Computed values

Within DFT-r2SCAN, a single lanthanum impurity atom in scandium zirconium nitride ScZr3N (Pm-3m, #221) is found to have a heat of solution of La of 0.87 eV, a heat of solution of La at saturation of 0.87 eV and a change of volume by one atom of La of 10.3 Å³.
Within DFT-r2SCAN, a single lanthanum impurity atom in D03 WTa3 is found to have a heat of solution of La of 2.83 eV, a heat of solution of La at saturation of 2.83 eV and a change of volume by one atom of La of 7.5 Å³.
Within DFT-r2SCAN, a single lanthanum impurity atom in zirconium tantalum nitride ZrTa2N (P4/nmm, #129) is found to have a heat of solution of La of 1.28 eV, a heat of solution of La at saturation of 1.28 eV and a change of volume by one atom of La of 10.9 Å³.